VSi2 [P6222], free-standing 0.97 nm diameter [2-1-10] nanowire, 27 atoms per repeat, as V9Si18
functional: PBEsol on rescaled r²SCAN geometries
remark: partly reconstructed from the ideal cut
largest atomic magnetic moment: 0.96 μB
lowest atomic magnetic moment (negative if opposed to the largest): -0.01 μB
net sum of the atomic magnetic moments (per 27-atom cell): 2.26 μB

HfZrO4 [Pc], W on Hf's site next to interstitial H, polar orthorhombic phase, Hf and Zr in alternate (001) planes, charge 0, spin 1/2, about C1 symmetry, nucleus: Zr with 7 O at 2.04 to 2.26 Å, 3.49 Å from the atom with the most spin
functional: DFT-HSE06
remark: not checked against measurements
quadrupole coupling eQVzz/h of ⁹¹Zr: 21.9 MHz
field-gradient asymmetry η: 0.78

Ga at the Σ3 (112)[1-10] symmetric tilt grain boundary in bcc Mo, most stable site, one solute atom per 0.73 nm²
functional: DFT-r2SCAN
shortest Ga-Mo distance from the solute: 2.69 Å
Bader charge of the Ga solute: -0.26 e
Voronoi volume of the Ga solute: 16.0 Å³

amorphous phase of Ga2O3, reaction Ga-O + HBr → Ga-Br + H-O of one molecule with one Ga-O bond, state: product, site: one 1.96 Å bond selected for low TS energy, attacked Ga neighbours: 5 O, leaving O neighbours: 3 Ga, angles to the bond at O: 95°, 106°
functional: r²SCAN+rVV10
remark: a learned potential made the glass; other bonds change too; the molecule falls apart with no barrier
Bader charge of the attacked Ga: 1.88 e
Bader charge of the leaving O: -1.32 e
Bader charge of the molecule's Br: -0.56 e
Bader charge of the transferred H: 0.66 e